Simulation summary

* MoCrS4 (space group P-6m2), +1.2% biaxial strain in the (0001) plane: r2SCAN+rVV10 lowest optical-branch frequency at the BZ center (negative for an imaginary mode) 32.28 1/cm